Simulation summary

When Mn2Ga2Si in P-3m1, No. 164 (ε_biax = -2% in the (0001) plane) is calculated with PBEsol+DMFT, the largest lasting moment of a d shell in the paramagnet is 1.308 μB, the largest instantaneous moment of a d shell is 2.261 μB and the mass enhancement of the quasiparticles is 2.811.
When Ni7Cu2 in P-31m (at 8 GPa) is calculated with PBEsol+DMFT, the largest lasting moment of a d shell in the paramagnet is 0.296 μB, the largest instantaneous moment of a d shell is 1.021 μB and the mass enhancement of the quasiparticles is 2.101.
We ran PBEsol+DMFT on Pd2Cu3Au3 in P2/m and found that its largest lasting moment of a d shell in the paramagnet is 0.022 μB, its largest instantaneous moment of a d shell is 0.623 μB and its mass enhancement of the quasiparticles is 1.018.
When ZrCrSb in Pnma is calculated with PBEsol+DMFT, the largest lasting moment of a d shell in the paramagnet is 2.923 μB and the largest instantaneous moment of a d shell is 3.350 μB.